Calculated properties

crystal, space group, system, theory, WF [eV]
Sc3AgAl3Ge2, P-62m, "(10-10) surface, 17.5 Å film", BLYP, 2.97